Ga$_4$IrRu$_3$ in No. 47, 99Ru Mössbauer spectroscopy | r2SCAN | mean IS (vs. metallic Ru) -0.60 mm/s
Cr$_2$Ir$_3$Ru$_3$ in No. 6, 99Ru Mössbauer spectroscopy | r2SCAN | mean IS (vs. metallic Ru) -0.04 mm/s
Nb$_2$Ru$_3$Sc in No. 123, 99Ru Mössbauer spectroscopy | r2SCAN | mean IS (vs. metallic Ru) -0.01 mm/s
Ru$_3$Sc$_2$Ta in No. 123, 99Ru Mössbauer spectroscopy | r2SCAN | mean IS (vs. metallic Ru) -0.07 mm/s